Calculated properties

amorphous In-Ga-Zn oxide (In:Ga:Zn = 5:1:6), Zn atom (bonded to 4 O; 3.84 Å from the defect) at two interstitial H from a split H2 (charge 0; as one H on metal and a hydroxyl; the metals nearest to either H are Zn at 1.7 Å, Zn at 1.8 Å, In at 2.7 Å, Zn at 2.7 Å and Zn at 2.7 Å)
functional: r²SCAN
remark: not checked against measurements; a learned potential made the glass; with the core hole its sign may differ
initial-state Zn 1s core-level shift (CLS) from the mean Zn binding energy in the defect-free film: -0.01 eV
initial-state Zn 1s core-level shift (CLS) from the same atom's binding energy in the pristine structure: 0.14 eV

In-Zn-O in the amorphous phase (In:Zn at. ratio 1:2), Zn atom (bonded to 4 O; 3.52 Å from the defect) at interstitial H (charge -1; as H on metal; nearest metals Zn at 1.6 Å, In at 1.8 Å, Zn at 2.4 Å, Zn at 2.9 Å and Zn at 3.1 Å)
functional: r²SCAN
remark: not checked against measurements; a learned potential made the glass; usually not the lowest form at this charge; without the cell's charged background, about 0.2 eV higher per unit of positive charge; with the core hole its sign may differ
initial-state Zn 1s core-level shift (CLS) from the mean Zn binding energy in the defect-free film: 0.00 eV
initial-state Zn 1s core-level shift (CLS) from the same atom's binding energy in the pristine structure: -0.12 eV

Ga-Zn-O in the amorphous phase (Ga:Zn at. ratio 1:2), Zn atom (bonded to 4 O; 3.23 Å from the defect) at an O vacancy (charge +2; the missing O was bonded to 4 Zn; nearest metals Zn at 2.4 Å, Zn at 2.5 Å, Zn at 2.7 Å, Zn at 2.8 Å and Zn at 3.2 Å)
functional: r²SCAN
remark: not checked against measurements; a learned potential made the glass; without the cell's charged background, about 0.2 eV higher per unit of positive charge; with the core hole its sign may differ
initial-state Zn 1s core-level shift (CLS) from the mean Zn binding energy in the defect-free film: -0.48 eV
initial-state Zn 1s core-level shift (CLS) from the same atom's binding energy in the pristine structure: -0.56 eV

In-Zn-O in the amorphous phase (In:Zn at. ratio 1:5), Zn atom (bonded to 4 O; to 3 O without the defect; 3.12 Å from the defect) at an O vacancy (charge +2; the missing O was bonded to 1 In and 2 Zn; nearest metals In at 2.1 Å, Zn at 2.3 Å, Zn at 2.4 Å, Zn at 3.1 Å and Zn at 3.1 Å)
functional: r²SCAN
remark: not checked against measurements; a learned potential made the glass; without the cell's charged background, about 0.2 eV higher per unit of positive charge; with the core hole its sign may differ
initial-state Zn 1s core-level shift (CLS) from the mean Zn binding energy in the defect-free film: 0.46 eV
initial-state Zn 1s core-level shift (CLS) from the same atom's binding energy in the pristine structure: 0.01 eV

amorphous multicomponent oxide with In, Ga and Zn cations in a mole ratio of 1:2:1, Zn atom (bonded to 4 O; 2.10 Å from the defect) at an O vacancy with one H 3.3 Å away (charge -1; as H on metal; the missing O was bonded to 2 Ga and 1 Zn; the metals nearest to the vacant site are In at 1.5 Å, Ga at 1.8 Å, Zn at 2.1 Å, In at 3.2 Å and Ga at 3.3 Å)
functional: r²SCAN
remark: not checked against measurements; a learned potential made the glass; metals trap two of the electrons, and in HSE06 such forms are almost never as stable as charge +1; without the cell's charged background, about 0.2 eV higher per unit of positive charge; with the core hole its sign may differ
initial-state Zn 1s core-level shift (CLS) from the mean Zn binding energy in the defect-free film: 0.11 eV
initial-state Zn 1s core-level shift (CLS) from the same atom's binding energy in the pristine structure: 0.15 eV

Ga-Zn-O in the amorphous phase (Ga:Zn at. ratio 1:5), Zn atom (bonded to 4 O; 3.23 Å from the defect) at interstitial H (charge +1; as a hydroxyl; nearest metals Zn at 2.5 Å, Zn at 2.5 Å, Zn at 2.6 Å, Zn at 2.8 Å and Zn at 2.9 Å)
functional: r²SCAN
remark: not checked against measurements; a learned potential made the glass; includes a lasting rearrangement of the glass; without the cell's charged background, about 0.2 eV higher per unit of positive charge; with the core hole its sign may differ
initial-state Zn 1s core-level shift (CLS) from the mean Zn binding energy in the defect-free film: 0.01 eV
initial-state Zn 1s core-level shift (CLS) from the same atom's binding energy in the pristine structure: -0.06 eV

amorphous multicomponent oxide with In, Ga and Zn cations in a mole ratio of 1:3:6, Zn atom (bonded to 5 O; 3.50 Å from the defect) at interstitial H (charge -1; as a hydroxyl; nearest metals Zn at 2.3 Å, Zn at 2.3 Å, Zn at 2.6 Å, Zn at 2.7 Å and In at 2.8 Å)
functional: r²SCAN
remark: not checked against measurements; a learned potential made the glass; metals trap two of the electrons, and in HSE06 such forms are almost never as stable as charge +1; without the cell's charged background, about 0.2 eV higher per unit of positive charge; with the core hole its sign may differ
initial-state Zn 1s core-level shift (CLS) from the mean Zn binding energy in the defect-free film: -0.03 eV
initial-state Zn 1s core-level shift (CLS) from the same atom's binding energy in the pristine structure: 0.09 eV

amorphous InGaZnO4 (cooled at 270 K/ps), Zn atom (bonded to 4 O; 2.76 Å from the defect) at interstitial H (charge -1; as a hydroxyl; nearest metals In at 2.4 Å, In at 2.6 Å, Zn at 2.6 Å, Zn at 2.8 Å and Ga at 2.9 Å)
functional: r²SCAN
remark: not checked against measurements; a learned potential made the glass; it may ionize in a larger cell; metals trap two of the electrons, and in HSE06 such forms are almost never as stable as charge +1; includes a lasting rearrangement of the glass; without the cell's charged background, about 0.2 eV higher per unit of positive charge; with the core hole its sign may differ
initial-state Zn 1s core-level shift (CLS) from the mean Zn binding energy in the defect-free film: -0.18 eV
initial-state Zn 1s core-level shift (CLS) from the same atom's binding energy in the pristine structure: 0.04 eV

amorphous multicomponent oxide with In, Ga and Zn cations in a mole ratio of 2:3:1, Zn atom (bonded to 4 O; to 5 O without the defect; 2.63 Å from the defect) at an O vacancy with one H 3.9 Å away (charge -1; as H on metal; the missing O was bonded to 1 In, 2 Ga and 1 Zn; the metals nearest to the vacant site are Zn at 1.5 Å, Ga at 1.8 Å, Ga at 2.1 Å, Zn at 2.6 Å and In at 3.6 Å)
functional: r²SCAN
remark: not checked against measurements; a learned potential made the glass; metals trap two of the electrons, and in HSE06 such forms are almost never as stable as charge +1; without the cell's charged background, about 0.2 eV higher per unit of positive charge; with the core hole its sign may differ
initial-state Zn 1s core-level shift (CLS) from the mean Zn binding energy in the defect-free film: 0.23 eV
initial-state Zn 1s core-level shift (CLS) from the same atom's binding energy in the pristine structure: -0.36 eV

amorphous In-Zn oxide (In:Zn = 1:3), Zn atom (bonded to 4 O; 3.53 Å from the defect) at an O vacancy (charge +2; the missing O was bonded to 1 In and 3 Zn; nearest metals Zn at 2.1 Å, Zn at 2.1 Å, In at 2.5 Å, Zn at 2.8 Å and In at 3.3 Å)
functional: r²SCAN
remark: not checked against measurements; a learned potential made the glass; without the cell's charged background, about 0.2 eV higher per unit of positive charge; with the core hole its sign may differ
initial-state Zn 1s core-level shift (CLS) from the mean Zn binding energy in the defect-free film: -0.43 eV
initial-state Zn 1s core-level shift (CLS) from the same atom's binding energy in the pristine structure: -0.06 eV

Ga-Zn-O in the amorphous phase (Ga:Zn at. ratio 1:1), Zn atom (bonded to 4 O; 2.99 Å from the defect) at interstitial H (charge +1; as a hydroxyl; nearest metals Zn at 2.4 Å, Ga at 2.4 Å, Zn at 2.4 Å, Ga at 2.6 Å and Zn at 3.0 Å)
functional: r²SCAN
remark: not checked against measurements; a learned potential made the glass; without the cell's charged background, about 0.2 eV higher per unit of positive charge; with the core hole its sign may differ
initial-state Zn 1s core-level shift (CLS) from the mean Zn binding energy in the defect-free film: -0.20 eV
initial-state Zn 1s core-level shift (CLS) from the same atom's binding energy in the pristine structure: 0.07 eV

Ga-Zn-O in the amorphous phase (Ga:Zn at. ratio 2:1), Zn atom (bonded to 4 O; 3.55 Å from the defect) at interstitial H (charge -1; as a hydroxyl; nearest metals Ga at 2.4 Å, Ga at 2.6 Å, Ga at 2.9 Å, Zn at 3.0 Å and Ga at 3.1 Å)
functional: r²SCAN
remark: not checked against measurements; a learned potential made the glass; metals trap two of the electrons; without the cell's charged background, about 0.2 eV higher per unit of positive charge; with the core hole its sign may differ
initial-state Zn 1s core-level shift (CLS) from the mean Zn binding energy in the defect-free film: 0.26 eV
initial-state Zn 1s core-level shift (CLS) from the same atom's binding energy in the pristine structure: -0.01 eV